When AtCl3 (space group Cmc21, orthorhombic) is calculated with r2SCAN+rVV10, the mean phonon frequency (At) is 83 cm-1 and the mean phonon frequency (Cl) is 151 cm-1.
When electrons in BaZnB2O5 (space group C2) is calculated with HSE06+SOC, the Seebeck coefficient at 900 K (doping 1e+18 per cm³) is -552 μV/K, the Seebeck coefficient at 900 K (doping 1e+19 per cm³) is -355 μV/K and the Seebeck coefficient at 900 K (doping 1e+20 per cm³) is -170 μV/K.